DFT results

Formula & Symmetry & Theory & Result \\
\hline
Sc$_{4}$Zr$_{3}$O$_{12}$ (scandium zirconate) & P$\bar{1}$ & r²SCAN with spin–orbit coupling & SOC-induced valence-band spin splitting 0.00 meV; spin-splitting parameter α of the valence band 0.00 eV Å; spin-orbit-induced spin splitting in the conduction band 0.00 meV; k-linear conduction-band spin-splitting coefficient 0.00 eV Å \\
CrIrGa$_{2}$ & Fm$\bar{3}$m & r²SCAN & unscreened intraband plasma energy 4.26 eV; lowest plasmon excitation energy 19.44 eV; opaque-surface solar absorptance α$_{sol}$ 49 %; VLT (10 nm film) 30 %; mean interband ε″ (800–2500 nm) 25 \\
PdRhTeO6 & P-31c & r²SCAN & total DOS at the Fermi energy calculated with SOC 0.15 per eV per atom \\
Ti$_{3}$PN$_{2}$ & P6$_{3}$/mmc & r²SCAN & unscreened intraband plasma energy 4.44 eV; lowest principal unscreened plasma frequency 4.20 eV; lowest plasmon excitation energy 17.18 eV; −Re(ε)/Im(ε) at a wavelength of 633 nm 1.0; opaque-surface solar absorptance α$_{sol}$ 32 %; VLT (10 nm film) 31 % \\
CaRh$_{4}$In$_{8}$ & I4/mmm & r²SCAN & rhodium 4d occupation number per atom 8.5; occupied Rh 4d band center relative to the Fermi level -2.25 eV; indium 5s occupation number per atom 1.0; occupied In 5s band center relative to the Fermi level -6.17 eV; indium 5p occupation number per atom 2.1; occupied In 5p band center relative to the Fermi level -3.56 eV \\
Hf$_{2}$FePdBi$_{2}$ & I$\bar{4}$2d & r²SCAN shifted to the HSE06 gap & refractive index n (λ → ∞) 4.36; ε$_{∞}$ 19.0; refractive index at a wavelength of 589 nm 5.95; birefringence Δn at long wavelengths 0.006; 589 nm birefringence 0.258; lowest photon energy with direct absorption coefficient α$_{dir}$ ≥ 1 μm⁻¹ 1.20 eV \\
In$_{2}$Zr$_{3}$Te$_{6}$ & C2/m & HSE06 & computed E$_{g}$ (with SOC) 0.00 eV \\
Cs$_{2}$K$_{5}$O$_{2}$Cl$_{3}$ & I4/mmm & r²SCAN+rVV10 shifted to the HSE06 gap & index of refraction at 589 nm for light polarized perpendicular to the c-axis 1.62; n$_{c}$(589 nm) 1.74 \\
LaCuGe & I41md & HSE06 & computed band-gap energy 0.00 eV \\
La$_{4}$BiSe$_{3}$ & Pmmm & r²SCAN+rVV10 & average volume of lanthanum atoms by Bader partitioning 24.1 Å³; average volume of bismuth atoms by Bader partitioning 42.8 Å³; average volume of selenium atoms by Bader partitioning 34.2 Å³ \\
Nb$_{5}$Cu$_{4}$Ge$_{4}$ & I4/m & r²SCAN & ρλ figure of merit along the worst transport axis 37.4 ×10⁻¹⁶ Ω m² \\
CaFeRuSi$_{2}$ & I$\bar{4}$m2 & r²SCAN & Im ε$_{inter}$ at ħω = 3 eV 12; Im ε$_{inter}$ at ħω = 5 eV 6.4 \\